Calculated properties

According to PBEsol, antipolar orthorhombic HfO2 (space group Pbca) in which tantalum substitutes for 12.5% of the cations and nitrogen for 6.25% of the anions (stress-free, one quasi-random Hf28Ta4O60N4 cell) (remark: not checked against measurements) has an E − E_Pca2_1 of -10.1 meV per formula unit.